First-principles data

compound	symmetry	system	functional	remark	result
low quartz (silicon(IV) oxide)	-	zirconium–fluorine complex (Zr_Si–F_O), charge 0, spin 1/2, about C1 symmetry, nucleus: Zr with 3 O at 1.92 to 1.95 Å and 1 F at 2.24 Å, part of the defect and with the most spin	r2SCAN on HSE06 geometries	hardly checked against measurements for such a metal; this charge is never the stable one; the orbital term is left out, and may be large; the isotropic part lacks core polarization; in a test radical the isotropic part was over 25% off the all-electron value	⁹¹Zr anisotropic hyperfine coupling constant b (A∥ = a + 2b) -13.8 MHz
molybdenum (Mo)	Im-3m	solute Mg on the (110) surface, unreconstructed, with the step along [1-11], on the vicinal (5 4 -1) surface with terraces 11.5 Å wide, one Mg per 8.1 Å of step, relative to Mg in place of a top-layer Mo atom in the terrace's middle	RPBE on rescaled PBEsol geometries	not checked against measurements	relative energy of the solute on a step-edge Mo lattice site -0.19 eV; relative energy of the solute on a first-layer Mo lattice site at the base of the step 0.86 eV; E_site (solute adatom attached to the step, μ_Mo = E_bulk per atom) -0.36 eV; energy of the terrace adatom site, with the extra Mo atom at its bulk chemical potential 0.23 eV